Simulation summary

When the As interstitial (As_i) in silicon (net magnetization 1 μB (q = 0), 0 μB (q = -1)) is calculated with HSE06 (remark: such values missed their lab check), the Franck–Condon shift dFC in charge state 0, from the geometry of charge state -1 is 0.15 eV and the Franck–Condon shift dFC in charge state -1, from the geometry of charge state 0 is 0.11 eV.
We ran HSE06 on interstitial N in monoclinic HfO2 (P21/c) (net spin 0 μB at charge +1 and 1 μB at charge 0, in a metastable form at charge 0) (remark: depends on the cell's size; such values missed their lab check) and found that its Franck–Condon shift dFC in charge state +1, from the geometry of charge state 0 is 0.95 eV, its Huang–Rhys factor in charge state +1, starting from the geometry of charge state 0 is 23, its energy of the effective phonon mode at charge +1, 1D configuration coordinate for the +1/0 transition is 35 meV and its energy of the effective phonon mode at charge 0, 1D configuration coordinate for the +1/0 transition is 29 meV.
When the Ru interstitial (Ru_i) in sapphire (alumina) (net magnetization 2 μB (q = 0), 1 μB (q = -1)) is calculated with DD-r²SCAN (remark: the spin is unsure; a lower electronic state was found; one charge is never the lowest (negative U); such values missed their lab check), the Franck–Condon shift dFC in charge state 0, from the geometry of charge state -1 is 2.64 eV.
We ran HSE06 on the F-H pair (F_i–H_i) in quartz (silica) (P3221, trigonal) (net magnetization 1 μB (q = -1), 0 μB (q = -2)) (remark: one charge is never the lowest (negative U); the pair isn't bound at some charges; such values missed their lab check) and found that its Franck–Condon shift dFC in charge state -1, from the geometry of charge state -2 is 1.98 eV, its Huang–Rhys factor in charge state -1, starting from the geometry of charge state -2 is 56, its energy of the effective phonon mode at charge -1, 1D configuration coordinate for the -1/-2 transition is 31 meV, its Franck–Condon shift dFC in charge state -2, from the geometry of charge state -1 is 2.47 eV, its Huang–Rhys factor in charge state -2, starting from the geometry of charge state -1 is 43 and its energy of the effective phonon mode at charge -2, 1D configuration coordinate for the -1/-2 transition is 54 meV.
When the Fe interstitial (Fe_i) in 4H-silicon carbide (N↑ − N↓ equivalent to 3 μB at q = +1 and 2 μB at q = 0, higher-lying local minimum at q = 0) is calculated with HISS (remark: such values missed their lab check), the Franck–Condon shift dFC in charge state +1, from the geometry of charge state 0 is 0.43 eV, the Huang–Rhys factor in charge state +1, starting from the geometry of charge state 0 is 6.9, the energy of the effective phonon mode at charge +1, 1D configuration coordinate for the +1/0 transition is 56 meV, the Franck–Condon shift dFC in charge state 0, from the geometry of charge state +1 is 0.37 eV, the Huang–Rhys factor in charge state 0, starting from the geometry of charge state +1 is 6.1 and the energy of the effective phonon mode at charge 0, 1D configuration coordinate for the +1/0 transition is 53 meV.
We ran HISS on a Na-on-Ga substitution (Na_Ga) in gallium nitride (net magnetization 2 μB (q = 0), 1 μB (q = -1)) (remark: such values missed their lab check) and found that its Franck–Condon shift dFC in charge state 0, from the geometry of charge state -1 is 0.68 eV, its Huang–Rhys factor in charge state 0, starting from the geometry of charge state -1 is 16, its energy of the effective phonon mode at charge 0, 1D configuration coordinate for the 0/-1 transition is 37 meV, its Franck–Condon shift dFC in charge state -1, from the geometry of charge state 0 is 0.74 eV, its Huang–Rhys factor in charge state -1, starting from the geometry of charge state 0 is 17 and its energy of the effective phonon mode at charge -1, 1D configuration coordinate for the 0/-1 transition is 40 meV.
We ran DD-r²SCAN on a Mg-on-Si substitution (Mg_Si) in β-silicon nitride (net magnetization 2 μB (q = 0), 1 μB (q = -1)) (remark: from an extrapolated curve; such values missed their lab check) and found that its Franck–Condon shift dFC in charge state 0, from the geometry of charge state -1 is 0.73 eV and its Huang–Rhys factor in charge state 0, starting from the geometry of charge state -1 is 9.9.
We ran r2SCAN on a Re-on-Zr substitution (Re_Zr) in monoclinic zirconia (P21/c, monoclinic) (net magnetization 2 μB (q = +1), 3 μB (q = 0)) (remark: a lower electronic state was found; such values missed their lab check) and found that its Franck–Condon shift dFC in charge state +1, from the geometry of charge state 0 is 1.30 eV, its Huang–Rhys factor in charge state +1, starting from the geometry of charge state 0 is 34, its energy of the effective phonon mode at charge +1, 1D configuration coordinate for the +1/0 transition is 33 meV, its Franck–Condon shift dFC in charge state 0, from the geometry of charge state +1 is 1.45 eV, its Huang–Rhys factor in charge state 0, starting from the geometry of charge state +1 is 53 and its energy of the effective phonon mode at charge 0, 1D configuration coordinate for the +1/0 transition is 24 meV.
When a Zn-on-La substitution (Zn_La) in hexagonal lanthanum oxide (P-3m1, trigonal) (net magnetization 3 μB (q = +2), 2 μB (q = +1)) is calculated with HSE06 (remark: the same atoms are lower as another defect; the spin is unsure; from an extrapolated curve; such values missed their lab check), the Franck–Condon shift dFC in charge state +2, from the geometry of charge state +1 is 0.94 eV and the Huang–Rhys factor in charge state +2, starting from the geometry of charge state +1 is 35.
When a Pt-on-Ga substitution (Pt_Ga) in IGZO (P2/m, monoclinic) (cation-ordered structure, total magnetic moment 1 μB for q = +2 and 0 μB for q = +1) is calculated with DD-r²SCAN (remark: such values missed their lab check), the Franck–Condon shift dFC in charge state +2, from the geometry of charge state +1 is 0.94 eV, the Huang–Rhys factor in charge state +2, starting from the geometry of charge state +1 is 30, the energy of the effective phonon mode at charge +2, 1D configuration coordinate for the +2/+1 transition is 26 meV, the Franck–Condon shift dFC in charge state +1, from the geometry of charge state +2 is 1.07 eV, the Huang–Rhys factor in charge state +1, starting from the geometry of charge state +2 is 33 and the energy of the effective phonon mode at charge +1, 1D configuration coordinate for the +2/+1 transition is 28 meV.